First-principles data

m-ZrO2 (space group P21/c) with uncompensated oxygen vacancies at 1.56% of oxygen sites, in-plane lattice fixed to that of the (001)-oriented polar phase under 0% biaxial strain, own lowest-energy orientation, Zr32O63 supercell
functional: r²SCAN+rVV10
effective coordination number of zirconium: 6.6
mean bond distance of Zr to its bonded neighbours: 2.140 angstrom
effective coordination number of oxygen: 3.4
mean bond distance of O to its bonded neighbours: 2.140 angstrom

N-doped tetragonal (P42/nmc) ZrO2 with N on 3.12% of anion sites and charge-compensating O vacancies on 1.56% of O sites, in-plane lattice fixed to that of the (111)-oriented polar phase under 0% biaxial strain, own lowest-energy orientation, Zr32O61N2 supercell
functional: r²SCAN+rVV10
effective coordination number of zirconium: 6.7
mean bond distance of Zr to its bonded neighbours: 2.159 angstrom
effective coordination number of oxygen: 3.4
mean bond distance of O to its bonded neighbours: 2.158 angstrom
effective coordination number of nitrogen: 3.8
mean bond distance of N to its bonded neighbours: 2.167 angstrom